According to EAM (force field), Mg3AuAg2 (space group P4/mmm, #123) (remark: without LO-TO splitting) has a top zone-centre optical mode of 280 cm^-1. According to DFT (PBEsol), CdIn4As4Se (space group R3m, #160) (remark: without LO-TO splitting) has a top zone-centre optical mode of 219 cm^-1. According to DFT (PBEsol), Fe3Pt (space group P6_3/mmc, #194) (remark: without LO-TO splitting) has a top zone-centre optical mode of 289 cm^-1. At the DFT (PBEsol) level, Cd4ZnSe2Te3 (space group R3m, #160) (remark: without LO-TO splitting) shows a top zone-centre optical mode of 216 cm^-1. At the DFT (PBEsol) level, Co3Cu (space group P4/mmm, #123) (remark: without LO-TO splitting) shows a top zone-centre optical mode of 269 cm^-1. According to vdW-DF3-opt1, AuCuSi (space group F-43m, #216) (remark: without LO-TO splitting) has a top zone-centre optical mode of 284 cm^-1. According to PET-OMat-S (machine-learned potential), RbCl3 (space group P-1) (remark: without LO-TO splitting) has a top zone-centre optical mode of 291 cm^-1. At the MACE-MPA-0 (machine-learned potential) level, Ir5Pt (space group Cmmm, #65) (remark: without LO-TO splitting) shows a top zone-centre optical mode of 173 cm^-1.